Simulation summary

C on Ga's site with added H near the interface of Al2O3 on GaN(0001) (1.3 Å into the GaN from interface 1, the Ga face, (0001), of GaN against Al2O3) was studied in HSE (remark: one site in one model; one charge is only metastable; the passivant doesn't stay bonded at the defect; includes a wider rearrangement of the stack; this method missed its lab check), where its energy of the 0/-2 transition level relative to the valence-band edge of GaN equals 3.56 eV and its energy of the -1/-2 transition level relative to the valence-band edge of GaN equals 3.25 eV.

V_Ga near the interface of pseudomorphic Al0.25Ga0.75N on GaN(0001) (1.0 Å deep in Al0.25Ga0.75N, from interface 2 (N-polar (000-1) GaN against Al0.25Ga0.75N), 4-fold N coordinated) was studied in HSE (remark: one site in one model; a metastable level; a broken-symmetry spin state; this method missed its lab check), where its energy of the +1/0 transition level relative to the valence-band edge of GaN equals 0.67 eV, its trap level (+1/0) below EC of GaN equals 2.54 eV, its energy of the +1/0 transition level relative to the valence-band edge of Al0.25Ga0.75N equals 0.89 eV and its trap level (+1/0) below EC of Al0.25Ga0.75N equals 2.83 eV.

Within r²SCAN, an S-substituted two-Si-backed N dangling bond in the interface region of Si3N4 on polar GaN surfaces (5.4 Å deep in a-Si3N4 on Ga-face GaN (0001), interface 1) (remark: one site in one model; one charge is only metastable; the glass itself may hold the carrier; the same calculation in HSE06 missed its lab check) is found to have an energy of the +1/0 transition level relative to the valence-band edge of GaN of 0.34 eV.

a V_O–F complex near the SiO2/polar GaN interface (1.4 Å deep in a-SiO2 on N-face GaN (000-1), interface 2) was studied in r²SCAN (remark: one site in one model; one charge is only metastable; its depth differs with its charge; the same calculation in HSE06 missed its lab check), where its energy of the +1/-1 transition level relative to the valence-band edge of GaN equals 2.79 eV and its energy of the 0/-1 transition level relative to the valence-band edge of GaN equals 2.37 eV.

a Ga-site vacancy close to the Al2SiO5/GaN(0001) interface (4.1 Å into the GaN from interface 2 (N-face (000-1) GaN against Al2SiO5), site bonded to 4 N) was studied in HISS (remark: one site in one model; a metastable level in HSE06; the same calculation in HSE06 missed its lab check), where its energy of the +1/0 transition level relative to the valence-band edge of GaN equals 1.38 eV.